Calculated properties

| Formula | Symmetry | Functional | Remark | Energy of formation [eV per atom] | observed |
|---|---|---|---|---|---|
| Ag2 Mo5 | No. 12 | DFT-HSE06 | doubtful: it includes the strain energy of another functional's geometry | 0.56 | - |
| Al2 B1 C1 Mn6 | No. 166 | PET-OMat-S (machine-learned potential) | - | -0.21 | - |
| Al2 Co2 Ir1 Mn2 Pt1 | No. 115 | DFT-PBEsol | - | -0.48 | - |
| Ni1 W5 | No. 65 | SevenNet-l3i5 (machine-learned potential) | - | 0.07 | - |
| Hf2S3Se | Pm | RPA@r²SCAN | - | -1.74 | - |
| Pt1 S1 | No. 216 | DFT (LDA) | - | -0.07 | Pt1 S1 (P42/mmc): formation enthalpy = -20.18 kcal/mol, or -0.4375 eV/atom (298 K) |
| TiIr2Ge | Fm-3m | DFT (LDA) | doubtful: it includes the strain energy of another functional's geometry | -0.40 | - |
| C15 NpNi2 | - | PET-OMat-S (machine-learned potential) | - | -0.14 | - |
| Pt2 S1 Se5 Zr1 | No. 156 | rev-vdW-DF2 | - | -0.71 | - |
| Fe1 La2 O6 Zn1 | No. 148 | DFT-PBEsol | doubtful | -2.52 | - |
| rock-salt HgS | - | rev-vdW-DF2 | - | -0.11 | HgS (P3121): formation enthalpy = -58.2 kJ/mol, or -0.302 eV/atom (298 K, red form) |
| CuIn2PSe2 | I-4m2 | DFT (LDA) | - | -0.35 | - |
| Na1 Nb1 O6 W1 | No. 113 | DFT-HSE06 | - | -2.40 | - |
| CsPH | P1 | DFT-HSE06 | - | -0.39 | - |
| Ba1 Bi2 Ca2 O1 Sr1 | No. 107 | DFT-PBEsol | - | -1.61 | - |
| Cu1 Nb1 Ni1 | No. 28 | DFT-HSE06 | doubtful: it includes the strain energy of another functional's geometry | 0.12 | - |